Computed values

[DFT-HSE06] Ba2IrAgN (P4/mmm), P substituting for N, 1 in 6: DOS within ~0.4 eV of EF = 0.343 states/eV per atom
[MS-PBEl] Hf4S5Se2Te (Cm) (remark: doubtful: the average over energy may be far from the value at the Fermi level itself, and can even change the other way): DOS within ~0.4 eV of EF = 0.161 states/eV per atom
[DFT (LDA)] tetragonal MoRh(110) slab (P4/mmm), 11.5 Å thick: workfunction = 4.79 eV
[DFT-PBEsol] orthorhombic NbPdSi(010) slab (Pnma), 3.7 Å thick: DOS within ~0.2 eV of EF = 0.847 states/eV per atom
[DFT-PBEsol] TiMnRhGe (F-43m), (110) surface, 12.6 Å film: total magnetic moment per atom = 0.21 μB per atom
[GAM] Co2NiGa3 (P4/mmm): DOS within ~0.4 eV of EF = 0.538 states/eV per atom
[DFT-PBEsol] monoclinic Pt2Ni2Cu5Al (C2) (remark: without LO-TO splitting): highest optical phonon frequency at Γ = 319 cm-1
[DFT-r2SCAN] tetragonal Zr6Pb2O (P4/mnc), neutral interstitial O, cell size N_atoms = 36: largest displacement of a host atom = 0.442 angstrom
[DFT-PBEsol] Rh2NiGe (Fm-3m), (110) surface, 8.3 Å film: workfunction = 4.94 eV
[MACE-MPA-0 (machine-learned potential)] orthorhombic perovskite LaGaO3: heat of formation = -2.84 eV atom⁻¹
[PET-OMAD-S (machine-learned potential)] rhombohedral Ti3Rh4Au (R-3m): lowest zone-center optical phonon frequency (negative if imaginary) = 83.45 cm-1
[r2SCAN+rVV10] Co5Pt7 (Cm), Fe substituting for Co (site 4 of 5), 1 in 15 (remark: doubtful: it includes the strain energy of another functional's geometry): substitutional energy = -0.30 eV
[HSEsol] tetragonal MgIr3 (I4/mmm), neutral Mg-site vacancy, cell size N_atoms = 32: DOS within ~0.4 eV of EF = 0.548 states/eV per atom
[DFT-PBEsol] tetragonal SrCrNiP2(100) slab (I-4m2), 7.6 Å thick (remark: doubtful): DOS within ~0.2 eV of EF = 0.749 states/eV per atom
[DFT-HSE06] AuBiO2 (P21/m), (001) surface, 11.8 Å film: theoretical smallest direct gap = 2.977 eV
[DFT (LDA)] AsTe2, thin (0001)-oriented layer, approximately 11 Å thick, with S on the outermost Te sites (remark: doubtful): workfunction = 5.54 eV
[DFT-HSE06] rhombohedral Mg2RhAl3 (R-3m): bulk modulus K = 98 GPa
[r2SCAN+rVV10] n = 2 Ruddlesden–Popper Sr3Ti2O7, Mo incorporated on the Sr sublattice (12-fold site), 16.7% Mo-doped: net spin magnetization integrated over the cell = 2 μ_B, max. atomic spin moment ms = 1.400 μ_B
[SCAN+rVV10] orthorhombic RbAg2Cl3(010) slab (Immm), 8.2 Å thick: EA = 3.36 eV
[DFT-r2SCAN] tetragonal Ca3Ag2Zn(101) slab (P4/mmm), 10.3 Å thick: workfunction = 3.14 eV
[optB88-vdW] Ti4SiBi2 (I4/mcm), (101) surface, 11.1 Å film: workfunction = 3.68 eV
[DFT-PBEsol] Ta5Ru (P4/mmm), Mn substituting for Ru, 1 in 4: DOS within ~0.4 eV of EF = 0.787 states/eV per atom
[BEEF-vdW] hexagonal Sc6ZnBi2(10-10) slab (P-62m), 6.7 Å thick: workfunction = 3.61 eV
[DFT-PBEsol] Sr2FeAlO6 (P4/mmm), Ge substituting for Al, 1 in 4: substitutional energy = 2.05 eV